Calculated properties

Task: estimate the r2SCAN+rVV10 result for SiH₃(NiPr₂) adsorbed on fluorinated anatase TiO₂(101), with 5.2 terminal F and 5.2 bridging F per nm² (0.86 intact molecules per nm²) (remark: the gap nearly closes, so it's sensitive to the cell and method).
Answer: smallest interatomic distance between non-bonded adsorbate H and surface F atoms 2.36 Å, largest change in Si-N bond length on adsorption 0.037 Å, largest change in Si-H bond length on adsorption -0.011 Å and largest change in C–C bond distance upon adsorption -0.010 Å